## PdAl5 (I4/mcm)
optB88-vdW results
average DOS within approximately ±0.4 eV of the Fermi level: 0.267 states/eV per atom

## tetragonal HfTaTe (P4/nmm)
r2SCAN+SOC results
remark: doubtful
average DOS within approximately ±0.4 eV of the Fermi level: 0.584 states/eV per atom

## tetragonal YRuIn5 (P4/mmm), neutral vacant Y site, 28-atom supercell
DFT-PBEsol results
average DOS within approximately ±0.4 eV of the Fermi level: 0.491 states/eV per atom

## monoclinic Zr2PdNiGe4 (Pm)
r2SCAN+rVV10 results
average DOS within approximately ±0.4 eV of the Fermi level: 0.358 states/eV per atom

## Au10Zn2Bi (P-1), Al substituting for Zn (site 1 of 2), 1 in 4
DFT-HSE06 results
average DOS within approximately ±0.4 eV of the Fermi level: 0.270 states/eV per atom

## cubic V3Ni (Pm-3n), Zr substituting for vanadium, sublattice concentration 1/24
DFT-r2SCAN results
average DOS within approximately ±0.4 eV of the Fermi level: 1.215 states/eV per atom

## orthorhombic ZrAgZnSn (Pmmm), Ta substituting for Zr, sublattice concentration 1/8
DFT-r2SCAN results
average DOS within approximately ±0.4 eV of the Fermi level: 0.334 states/eV per atom

## trigonal Hf5Si3 (P-31m), La substituting for Hf (15-fold site), sublattice concentration 1/30
DFT-r2SCAN results
average DOS within approximately ±0.4 eV of the Fermi level: 0.463 states/eV per atom

## CdAg5Al10 (Imm2), middle pair
DFT-PBEsol results
remark: doubtful
average DOS within approximately ±0.4 eV of the Fermi level: 0.369 states/eV per atom

## tetragonal SrLa3Zn2 (P4/mmm), Al substituting for Zn, sublattice concentration 1/8
DFT-PBEsol results
average DOS within approximately ±0.4 eV of the Fermi level: 1.136 states/eV per atom

## tetragonal ScPd7P2 (I4/mmm), Pt substituting for Pd (10-fold site), sublattice concentration 1/35
mBEEF results
average DOS within approximately ±0.4 eV of the Fermi level: 0.351 states/eV per atom

## cubic trinickel silicide (Ni3Si) (Pm-3m)
TM results
average DOS within approximately ±0.4 eV of the Fermi level: 0.618 states/eV per atom